Calculated properties

Within r²SCAN, monoclinic CsUO3Cl (space group P2_1/m, #11) is found to have an average vibrational frequency of the cesium atoms of 59 1/cm, an average vibrational frequency of the uranium atoms of 145 1/cm, an average vibrational frequency of the oxygen atoms of 393 1/cm and an average vibrational frequency of the chlorine atoms of 135 1/cm.
Within r²SCAN, monoclinic RbNdW2O8 (space group C2/c, #15) is found to have an average vibrational frequency of the rubidium atoms of 91 1/cm, an average vibrational frequency of the neodymium atoms of 142 1/cm, an average vibrational frequency of the tungsten atoms of 201 1/cm and an average vibrational frequency of the oxygen atoms of 460 1/cm.
NaCrF4 (space group P21/c) was studied in r²SCAN+U, where its average vibrational frequency of the sodium atoms equals 191 1/cm, its average vibrational frequency of the chromium atoms equals 341 1/cm and its average vibrational frequency of the fluorine atoms equals 311 1/cm.
Na2CrH2F8 (space group C2/m) was studied in r²SCAN+U, where its average vibrational frequency of the sodium atoms equals 173 1/cm, its average vibrational frequency of the chromium atoms equals 380 1/cm, its average vibrational frequency of the hydrogen atoms equals 1562 1/cm and its average vibrational frequency of the fluorine atoms equals 293 1/cm.